r2SCAN predicts that Pd2Au2Al in I4/mmm has a net moment of 0.0 μB/atom. As measured, Sc3Si5 (AlB2 type, P6/mmm) has a formation enthalpy of -569 kJ/mol (298 K). r2SCAN gives Sc3Si5 in P-62m an energy of formation of -0.6 eV/atom. Measurements on Cu1.75S (alloy, orthorhombic anilite, Pnma) find an optical gap of 2.02 eV (direct-gap extrapolation, thermally evaporated film, Tauc plot). HSE06 predicts that anilite (Cu7S4) has a calculated band gap of 0.0 eV. When In2O3 (Ia-3) is measured, the electronic permittivity is 4.08 (single crystal). r2SCAN gives c-In2O3 an electronic permittivity of 4.32, a lowest optical vibration at Γ of 98 cm⁻¹ and a highest vibration at Γ, with the longitudinal shift of 620 cm⁻¹.